First-principles data

Within r²SCAN+rVV10, LiYCdCl6 in P-31c is found to have an enthalpy of formation of -2.12 eV/atom.